| formula | symmetry | system | theory | remark | anisotropic component (A∥ − A_iso)/2 of the ⁹¹Zr hyperfine tensor [MHz] |
|---|---|---|---|---|---|
| monoclinic zirconium dioxide | P2_1/c | Al–N complex (Al_Zr–N_O), charge +3, spin 1/2, on the O site with 3 Zr at a mean 2.09 Å, about C1 symmetry, nucleus: Zr with 7 O at 2.03 to 2.40 Å, 3.38 Å from the atom with the most spin | DD-PBE0 on HSE06 geometries | the isotropic part lacks core polarization | -1.11 |
| HZO (HfZrO4) | Pc | Al–F complex (Al_Zr–F_O), polar orthorhombic phase, Hf and Zr in alternate (001) planes, charge +1, spin 1/2, on the O site with 2 Hf and 1 Zr at a mean 2.11 Å, about C1 symmetry, nucleus: Zr with 7 O at 2.08 to 2.26 Å, 3.6 Å from the atom with the most spin | HSE06 | a lower, rearranged state exists; the isotropic part lacks core polarization | -0.31 |